Calculated properties

* diamond-cubic germanium (space group Fd-3m), substitutional Co dopant, at the measured lattice, charge -1, spin 1, about C3v symmetry, nucleus: Ge with 4 Ge at 2.44 to 2.46 Å, 3.99 Å from the atom with the most spin, mean of 3 alike: HSE06 (remark: sensitive to the k-mesh; the isotropic part lacks core polarization) smallest-magnitude principal value of the ⁷³Ge hyperfine tensor -1.21 MHz, ⁷³Ge hyperfine principal value A_2 (ordered by magnitude) -2.82 MHz, ⁷³Ge principal hyperfine coupling constant (largest in magnitude) -2.83 MHz
* hexagonal germanium dioxide, Al atom occupying a Ge lattice site, charge +1, spin 1, about C2 symmetry, nucleus: Ge with 4 O at 1.73 to 1.76 Å, 4.02 Å from the atom with the most spin, mean of 2 alike: HSE06 (remark: the isotropic part lacks core polarization) smallest-magnitude principal value of the ⁷³Ge hyperfine tensor 0.63 MHz, ⁷³Ge hyperfine principal value A_2 (ordered by magnitude) 0.73 MHz, ⁷³Ge principal hyperfine coupling constant (largest in magnitude) 0.75 MHz